Calculated properties

LaLu3Pa4O16 in P-4m2; HSE06; theoretical density: 9.96 g/cc; energy above the convex hull of competing phases: 23 meV/atom
CoPt4Ga2 in Ibam; r2SCAN; theoretical density: 15.72 g/cc; energy above the convex hull of competing phases: 103 meV/atom; cohesion energy: 5.13 eV per atom; D(E_F): 0.39 per eV per atom
TlTi6O4N4 in P-1; r2SCAN; theoretical density: 5.69 g/cc; energy above the convex hull of competing phases: 67 meV/atom; cohesion energy: 6.35 eV per atom; D(E_F): 0.41 per eV per atom
D019 NbCo3; r2SCAN; theoretical density: 9.28 g/cc; energy above the convex hull of competing phases: 40 meV/atom; cohesion energy: 5.18 eV per atom; D(E_F): 0.63 per eV per atom
TiTa3Al8 in P4/mmm; r2SCAN; theoretical density: 7.03 g/cc; energy above the convex hull of competing phases: 37 meV/atom; cohesion energy: 5.12 eV per atom; D(E_F): 0.23 per eV per atom
AgTaO3 in R-3c; r2SCAN; theoretical density: 9.23 g/cc; energy above the convex hull of competing phases: -1 meV/atom; cohesion energy: 6.10 eV per atom; vs experiment: AgTaO3 (perovskite type): density 9.244 g/cm³ (X-ray cell volume)
KZnBe3AsTe3 in P3m1; r2SCAN; theoretical density: 4.57 g/cc; energy above the convex hull of competing phases: 58 meV/atom; cohesion energy: 3.10 eV per atom
GaTh2SiSe2 in Immm; r2SCAN; theoretical density: 8.27 g/cc; cohesion energy: 5.39 eV per atom; D(E_F): 0.368 per eV per atom
PtIn in Pm-3m; r2SCAN; theoretical density: 14.55 g/cc; energy above the convex hull of competing phases: 159 meV/atom; cohesion energy: 4.51 eV per atom; D(E_F): 0.32 per eV per atom
Y3Th5Co5Si9 in Amm2; r2SCAN; theoretical density: 7.21 g/cc; energy above the convex hull of competing phases: 137 meV/atom; cohesion energy: 5.52 eV per atom; D(E_F): 0.64 per eV per atom
CoAlO3 in Pna21; r2SCAN; theoretical density: 5.38 g/cc; energy above the convex hull of competing phases: 90 meV/atom; cohesion energy: 5.60 eV per atom
Y2Cu2O2(OH)SeS in R-3m; r²SCAN+rVV10; theoretical density: 5.25 g/cc; energy above the convex hull of competing phases: 49 meV/atom; cohesion energy: 5.45 eV per atom; D(E_F): 0.25 per eV per atom
Cs2Ba3Mo3Re2O20 in I-4; r2SCAN; theoretical density: 4.93 g/cc; energy above the convex hull of competing phases: 27 meV/atom; cohesion energy: 5.66 eV per atom
NiPt3Zn4 in P2/m; r2SCAN; theoretical density: 13.81 g/cc; energy above the convex hull of competing phases: 20 meV/atom; cohesion energy: 3.97 eV per atom; D(E_F): 0.23 per eV per atom
Co2Ga2GeSb in R3m; PBEsol; theoretical density: 7.96 g/cc; energy above the convex hull of competing phases: 116 meV/atom; D(E_F): 0.67 per eV per atom
Mg3GeTe in Pmm2; r²SCAN+rVV10; theoretical density: 3.43 g/cc; cohesion energy: 2.97 eV per atom